First-principles data

Q: What does PBEsol on HSE06 geometries give for the complex formed by the N vacancy and the Ga vacancy in gallium(III) nitride (GaN) (charge +1, spin 1/2, about C1 symmetry, nucleus: N with 4 Ga at 1.95 Å, 2.98 Å from the atom with the most spin)?
A: The isotropic ¹⁴N hfcc is 2.91 MHz, the nitrogen-14 anisotropic hyperfine parameter (A∥ − a)/2 is 2.35 MHz, the CQ(¹⁴N) is -0.11 MHz and the integrated spin magnetization in the atom's Voronoi volume is 0.043 electrons.

Q: What does hybrid DFT (HSE06) give for the complex formed by substitutional C on the Si site and substitutional B on the Si site in beta-silicon nitride (charge 0, spin 1/2, about C1 symmetry, nucleus: N with 3 Si at 1.73 Å, 2.8 Å from the atom with the most spin)?
A: The isotropic ¹⁴N hfcc is 1.32 MHz, the nitrogen-14 anisotropic hyperfine parameter (A∥ − a)/2 is 1.11 MHz, the CQ(¹⁴N) is -2.33 MHz, the EFG asymmetry (Vxx − Vyy)/Vzz is 0.08, the integrated spin magnetization in the atom's Voronoi volume is 0.015 electrons and the spin-up minus spin-down s occupation in the atom's PAW sphere is 0.001 electrons.

Task: estimate the r2SCAN on HSE06 geometries result for an Al interstitial in aluminum nitride (AlN) (charge 0, spin 1/2, about Cs symmetry, nucleus: N with 4 Al at 1.87 to 1.89 Å, 1.89 Å from the atom with the most spin) (remark: in a test radical the isotropic part was over 25% off the all-electron value).
Answer: isotropic ¹⁴N hfcc 26.9 MHz and nitrogen-14 anisotropic hyperfine parameter (A∥ − a)/2 2.03 MHz